First-principles data

ReMoS4, 2D sheet; DFT (PBE); density of states N(E) averaged over approximately EF ± 0.2 eV: 0.556 states/eV per atom
Pb3IrLa in I4mm; r2SCAN meta-GGA; density of states N(E) averaged over approximately EF ± 0.2 eV: 0.343 states/eV per atom